DFT results

crystal & case & functional & transition-state cell volume normalised by the number of cation sites [Å^3] & lattice parameter ratio c/a of the transition-state structure & calculated band gap (at the transition state) [eV] \\
\hline
wurtzite AlN co-doped with Mg (8.33% of cation sites) and Si (8.33% of cation sites) & (0001) film, -2% biaxial strain, Al$_{40}$Mg$_{4}$Si$_{4}$N$_{48}$ SQS cell, homogeneous polarization switching via the h-BN-like structure & r2SCAN+rVV10 & 18.33 & 1.496 & 3.96 \\